compound; symmetry; method; DOS within ~0.4 eV of EF [states/eV per atom]
Sr3LaIn4; P4/mmm; DFT-HSE06; 0.458